| formula | case | theory | remark | mean internuclear distance r of the bonds taking part in the stretch [Å] |
|---|---|---|---|---|
| α-cristobalite SiO₂(101) surface with 4.9 single silanol groups per nm² | band of the Si-O stretch of OH bonded to Hf and Si (one mode per cell) at the reacting site after the step Hf-O-H* + AlMe3 → Hf-O-AlMe2* + CH4 (earlier: HfCl4 binds at O-H and loses Cl as HCl, then H2O replaces the grafted group's Cl with OH, releasing HCl (three times)), cell area 1.6 nm² | rev-vdW-DF2 | the product may have lower forms | 1.700 |